- KAlTe2 (I4/mcm): PBEsol+D3 computed band gap 1.71 eV
- Pb4HfZr3S12 (Pm): hybrid DFT (HSE06) mean distance from the Pb site to its 4 nearest neighbours 2.861 Å
- CdI2-type HfSe2, +3% uniaxial strain along [1-100]: r²SCAN+rVV10 hole mass (harmonic mean over directions) 0.550 m_e, energy relative to the unstrained cell 8.053 meV/atom, uniaxial stress, positive in tension 3.434 GPa
- FeWP2 (P-6m2): HSE03 (remark: doubtful: the average over energy may be far from the value at the Fermi level itself, and can even change the other way) density of states within about 0.4 eV of the Fermi level 0.416 states/eV per atom
- GeBiSbSe4, sheet: sX-LDA computed smallest direct gap 0.514 eV
- Ir2NiCuAl6 (Amm2): BEEF-vdW density of states within about 0.2 eV of the Fermi level 0.335 states/eV per atom
- Ni2Cu2Zn (R-3m): hybrid DFT (HSE06) volume 12.0 Å³/atom
- HfOI2 (R3m), at 0.5 GPa: PBE0 computed smallest direct gap 2.507 eV, median energy of the optical transitions 6.791 eV
- MnAuCu (I4mm): DFT (PBEsol) formation energy 0.01 eV/atom
- L10 NbIr, -2.4% biaxial strain in the (100) plane, other dimensions held: DFT (r2SCAN) mean distance to the nearest neighbour 2.752 Å, shortest distance from Nb to its first shell of neighbours 2.752 Å, longest distance from Nb to its first shell of neighbours 2.861 Å
- Li4Sr4Bi3Sb (I4mm), -0.75% uniaxial strain along [100]: hybrid DFT (HSE06) computed smallest direct gap 1.192 eV, hole mass (harmonic mean over directions) 0.212 m_e, energy relative to the unstrained cell 0.310 meV/atom, uniaxial stress, positive in tension -0.463 GPa
- BaPb2Te3 (P-3m1): DFT (r2SCAN) mean electron effective mass 0.21 m_e
- KRbCu2C4 (P4/mmm): DFT (PBEsol) onset of strong absorption (10 per μm) 2.062 eV, reflectance at 589 nm 23.29 %, refractive index at 589 nm 2.728, extinction coefficient at 589 nm 0.572, refractive index at 193 nm 1.643, extinction coefficient at 193 nm 0.476
- NaLiInSbS4 (P2/m): PET-OMAD-S (machine-learned potential) volume 20.3 Å³/atom
- Mn3Pd7 (C2/m), spins ferromagnetic: vdW-DF-cx (remark: doubtful: it includes the strain energy of another functional's geometry) formation energy -0.17 eV/atom
- Ag2GeTe3 (Cmc21), -1.5% biaxial strain in the (100) plane: DFT (PBEsol) (remark: doubtful: the gap is so narrow that the bands may be crossed or inverted) computed smallest direct gap 0.100 eV